Calculated properties

(2,4-dimethylpentadienyl)(ethylcyclopentadienyl)ruthenium adsorbed on bare RuO2(110) (intact molecule, surface coverage 0.85 nm^-2) was studied in r²SCAN+rVV10 (remark: partly dissociated, with a bond stretched by over 18%; the slab's magnetism is unchecked; the slab's magnetism is probably much exaggerated), where its shortest Ru_ads–O_surf bond distance equals 2.10 Å, its shortest C_ads–O_surf bond distance equals 1.41 Å, its maximum change in Ru–C bond length upon adsorption equals 1.134 Å, its largest change in carbon-carbon bond length on adsorption equals 0.078 Å and its maximum change in C–H bond length upon adsorption equals 0.019 Å.